First-principles data

compound  case  theory  remark  thermodynamically stable charge state with EF at the 4H-SiC valence band maximum [e]  equilibrium charge state at EF = EC in 4H-SiC [e]
Sn-on-Si substitutional center near the interface of SiO2 with the polar basal planes of 4H-SiC  1.2 Å into the amorphous SiO2 from interface 2, the C face, (000-1), of 4H-SiC against SiO2, at a site bonded to 1 C + 3 O  r2SCAN  one site in one model; shallow levels aren't counted; includes a wider rearrangement of the stack; its depth differs with its charge  0.00  -2